{"formula": "O2Ti", "sg": "P42/mnm", "case": "rutile-type, [001] uniaxial tension, all other stress components relaxed", "xc": "r²SCAN", "remark": "past the first instability in r2SCAN", "ΔV/V0 at 15% tensile strain [%]": 4.7, "ΔV/V0 at 17.5% tensile strain [%]": 5.8, "ΔV/V0 at 20% tensile strain [%]": 6.9, "ΔV/V0 at 22.5% tensile strain [%]": 8.1, "ΔV/V0 at 25% tensile strain [%]": 9.3, "ΔV/V0 at 27.5% tensile strain [%]": 10.6}
{"formula": "Ga_Hf near the a-HfO2/a-InGaZn4O7 interface", "case": "6.0 Å from interface 2 in a-HfO2, coordinated by 6 O", "xc": "HSE", "remark": "one site in one model; one charge is only metastable; the glass itself may hold the carrier; involves a charge at which the stack's own anions bond to each other; not converged with the cell's size; this method missed its lab check; includes rebonding", "mass-weighted displacement ΔQ between charge states +3 and +2 [amu^½ Å]": 11.6}
{"formula": "m-O2Zr", "case": "Ag atom occupying a Zr lattice site (Ag_Zr), charge -2, spin 1/2, about C1 symmetry, nucleus: O with 3 Zr at 2.09 to 2.22 Å and 1 Ag at 2.12 Å, 2.12 Å from the atom with the most spin", "xc": "r2SCAN on HSE06 geometries", "¹⁷O quadrupole coupling constant [MHz]": -1.70, "spin density integrated over the atom's Voronoi cell [electrons]": 0.086}
{"formula": "CdS", "sg": "F-43m", "case": "under (111)[11-2] shear, all other stress components relaxed", "xc": "GGA-PBEsol", "true shear stress at a shear strain of 42% [GPa]": 2.23, "true shear stress at a shear strain of 45.5% [GPa]": 2.21, "true shear stress at a shear strain of 49% [GPa]": 1.93}
{"formula": "rearranged form of amorphous HfO2 with F, then modified (added HF: 3.3 per nm²)", "case": "recoil ejection of OH from the surface, OH launched as a whole along the outward normal, its O having 3 bonds to surface Hf and lying 3.07 Å below the outermost atom, 1.19 nm² surface cell, T = 0 K", "xc": "PBEsol on r2SCAN geometries", "remark": "not checked against measurements; a learned potential made the glass", "neutral OH removal energy at frozen geometry [eV]": 6.88}
{"formula": "protonolysis reaction ReF6 + HN(CH3)2 → Re(N(CH3)2)F5 + HF in the gas phase", "xc": "r2SCAN-D4//ωB97X-D3(BJ)", "remark": "the same calculation in ωB97M-V missed its lab check on activation energies; strong spin-orbit coupling is left out", "activation enthalpy at 298 K relative to the separated reactants on the doublet surface [kJ mol⁻¹]": 20.7}
{"formula": "amorphous In-Ga-Zn oxide (In:Ga:Zn = 2:1:3)", "case": "O atom (bonded to 4 In at 2.12 to 2.26 Å), defect-free, quenched sample 7", "xc": "LAK on r2SCAN geometries", "remark": "such values missed their lab check; a learned potential made the glass", "¹⁷O quadrupolar coupling constant C_Q [MHz]": 1.85}
{"formula": "pristine GaN(10-10)", "case": "ordered monolayer of the amine C10H6F17N (R-NH2 → RNH2*, R = 1H,1H,2H,2H-perfluorodecyl)", "xc": "r2SCAN+rVV10 on rev-vdW-DF2 geometries", "remark": "this kind of calculation missed its lab check; at one density or more, protons moved, so the layer isn't quite the equation's product", "grafting density σ with minimum energy per molecule (σ = 2.03, 2.43 or 3.04) [molecules/nm²]": 2.03}
{"formula": "Ir/Nb(110) (single adatom)", "xc": "r2SCAN+rVV10", "remark": "this method missed its lab check on metal adatoms", "adsorption energy relative to the free atom (negative = bound) [eV]": -7.736}
{"formula": "amorphous SiO2 (1.4 free OH nm⁻²)", "case": "recoil ejection of Si(OH) from the surface, Si(OH) launched as a whole along the outward normal, its Si having 3 bonds to surface O and lying 1.05 Å below the outermost atom, 1.45 nm² surface cell, T = 0 K", "xc": "HSE06 on r2SCAN geometries", "remark": "not checked against measurements; a learned potential made the glass", "neutral Si(OH) removal energy at frozen geometry [eV]": 14.97}
{"formula": "AlSc", "sg": "Pm-3m", "case": "Ti atom occupying an Al lattice site (Ti_Al)", "xc": "r²SCAN", "remark": "not checked against measurements", "solution energy of Ti relative to bulk Ti and bulk Al [eV]": 0.25}
{"formula": "CpMo(CO)2(allyl)(g) + BCl3(g) → CpMoCl(CO)2(g) + BCl2CH2CHCH2(g)", "xc": "ωB97X-D3(BJ)", "entropy of the singlet transition state for step 1 of 2 relative to the separated reactants at 298 K and 1 bar [J/(mol K)]": -187.2, "ZPE(TS) − ΣZPE(separated reactants) for step 1 of 2 on the singlet path [kJ mol⁻¹]": 3.0}
{"formula": "hydroxylated α-Al2O3(0001) slab carrying 15.3 bridging OH groups per square nanometer of surface", "case": "Al atom (bonded to 4 Cl) of intact adsorbed Al2Cl6, 0.73 nm⁻² coverage", "xc": "HSE06 ΔSCF on r2SCAN+rVV10 geometries", "remark": "its lab check passed, but had no case like this; partly dissociated, with a bond stretched by over 18%; its calibration, in a metal, may not carry over", "binding energy Eb of the aluminum 2p3/2 level with respect to the vacuum level of the surface without adsorbates (calibrated to one measured line) [eV]": 78.67}
{"formula": "the reaction CH3CH2I* → CH3CHI* + H* on Mo(110) precovered with 5.3 I per nm²", "case": "1.12 nm² cell", "xc": "r2SCAN+rVV10//rev-vdW-DF2", "remark": "the same calculation in rev-vdW-DF2 missed its lab check on clean surfaces' barriers; the layer rearranges into a higher form than its reference, and a lower one may exist; the barrier may be too high, as the path starts above the reactants' lowest state", "Ea of the reverse step, with the products adsorbed apart as the reference [eV]": 0.78}
{"formula": "NaTaO3 perovskite", "case": "(001) film strained biaxially by +2%, space group Amm2 (#38), pc axes a ≤ b, single-domain state at 0 K and fixed strain", "xc": "LDA", "remark": "the same calculation in r2SCAN+rVV10 missed its lab check; a very soft mode makes the permittivity uncertain normal to the film; the cell is polar, so this may be a frozen ferroelectric's response; its symmetry isn't settled; the soft mode is very sensitive to the pseudopotentials", "orientationally averaged static dielectric constant": 301, "lower bound on the static permittivity normal to the film": 73.0, "εa(0)": 265, "total (electronic + ionic) dielectric constant along b": 560, "lower bound on the static permittivity along c": 73.0}
{"formula": "coherent Si0.75Ge0.25/Si(001) heterostructure with Si0.75Ge0.25 strained to the substrate", "case": "Si atom (bonded to 1 H at 1.68 Å, 3 Si at 2.33 to 2.34 Å and 1 Ge at 2.57 Å; bonded to the added H; 7.8 Å into the Si0.75Ge0.25 from the other interface) at interstitial H (charge -1; 7.8 Å into the Si0.75Ge0.25 from the interface) in a stack", "xc": "r2SCAN ΔSCF on HSE06 geometries", "remark": "atoms' shifts narrowly missed their lab check; one small model of the interface; the frozen core made Si's shifts 12% too large in test molecules", "Si 2p core-level shift relative to the mean binding energy inside defect-free Si0.75Ge0.25 [eV]": -0.41}
{"formula": "Si-H bond oxidation by H2O2 together with HCl in water, with the Si(OSiH3)(SiH3)2-H cluster representing silicon's native oxide", "case": "3 extra explicit H2O, preassociated etchant at 1 mol/L, multistep oxidation", "xc": "ωB97M-V/SMD//B3LYP-D4", "remark": "this method missed its lab check", "ΔE_elec of the reactant complex vs. separated reactants [kJ mol⁻¹]": -24.6, "electronic energy of the first transition state (Si–O bond formation with 2 hydrogen transfers) with respect to the isolated reactants [kJ mol⁻¹]": 46.9, "E_elec rel. to isolated reactants (INT, adduct) [kJ mol⁻¹]": 46.7, "ΔE(TS2) relative to separated reactants, H-O formation with Si-H and O-O cleavage and H transfer [kJ mol⁻¹]": 71.3, "electronic energy ΔE of the product complex referenced to the free reactants [kJ mol⁻¹]": -491.9}
{"formula": "HfO4Zr", "sg": "Pc", "case": "H at an interstitial site adjacent to a Mg atom occupying a Hf lattice site (H_i–Mg_Hf), polar orthorhombic phase, Hf and Zr in alternate (001) planes, charge 0, spin 1/2, about C1 symmetry, nucleus: Zr with 7 O at 2.02 to 2.28 Å, 2.27 Å from the atom with the most spin", "xc": "PBEsol on HSE06 geometries", "remark": "this charge is never the stable one; the isotropic part lacks core polarization", "⁹¹Zr anisotropic hyperfine coupling constant b (A∥ = a + 2b) [MHz]": 0.33}
{"formula": "O vacancy in the interfacial region between HfO2 and the In-terminated InP(001) substrate", "case": "1.2 Å into the amorphous HfO2 from interface 1, the upper cation-terminated (001) face of InP against HfO2, at a site bonded to 2 Hf + 1 In, Fermi level at the VBM of InP, against O2 molecules", "xc": "HISS", "remark": "one site in one model; not checked against measurements", "formation energy, charge state +1 [eV]": 3.52, "formation energy, charge state 0 [eV]": 4.80}
{"formula": "amorphous In-Zn oxide (In:Zn = 1:2)", "case": "O atom (bonded to 2 In and 3 Zn at 1.99 to 2.29 Å), defect-free, quenched sample 4", "xc": "r2SCAN with semicore states", "remark": "such values missed their lab check; a learned potential made the glass", "¹⁷O quadrupolar coupling constant C_Q [MHz]": -2.51}
{"formula": "non-crystalline GeSe2", "case": "reaction Se-Se + H2S → Se-SH + H-Se of one molecule with one Se-Se bond, at one 2.36 Å bond picked as typical, with the attacked Se bonded to 1 Se and 1 Ge, and the leaving Se to 1 Ge and 1 Se at an angle of 98° to the bond", "xc": "PBE0-D3(BJ) on r2SCAN+rVV10 geometries", "remark": "a learned potential made the glass", "computed supercell bandgap at the Γ point prior to insertion of the molecule [eV]": 2.36, "computed Γ-point band gap of the supercell in the pre-reaction complex [eV]": 2.37, "computed Γ-point band gap of the product supercell [eV]": 2.35}
{"formula": "substitutional Sb on the Ta site in amorphous Ta4N", "case": "average over sites", "xc": "PBEsol on r2SCAN geometries", "remark": "not checked against measurements; a learned potential made the glass; other atoms move most in some hops; only 2 sites gave a value; sites were chosen for an easy hop of the host's atom", "migration barrier into a neighboring Ta vacancy [eV]": 1.39}
{"formula": "Rh", "sg": "Fm-3m", "case": "(111) cleavage through a layer of substitutional La on Rh sites, La coverage 4.0 atoms nm⁻² or 1 per 4 primitive 1×1 cells, no net cell charge, cleavage through a 2.19 Å interlayer gap", "xc": "r²SCAN", "remark": "this method missed its lab check; r2SCAN probably overstates the clean faces' magnetism", "change in relaxed work of separation per La atom (bulk-to-surface segregation energy, negative if embrittling) [eV]": -3.06, "relative change in relaxed W_sep vs. the pure crystal [%]": -43.2}
{"formula": "CW", "sg": "P-6m2", "case": "isostructural with WC, tensile axis [0001], superposed isotropic pressure held at 8 GPa, remaining stresses relaxed, stress and strain with respect to the hydrostatically compressed crystal", "xc": "r²SCAN", "remark": "past the first instability in r2SCAN", "interatomic distance of the most elongated W-C neighbor pair at 30% strain in tension [Å]": 2.428, "interatomic distance of the most elongated W-C neighbor pair at 32.5% strain in tension [Å]": 2.450, "interatomic distance of the most elongated W-C neighbor pair at 35% strain in tension [Å]": 2.472}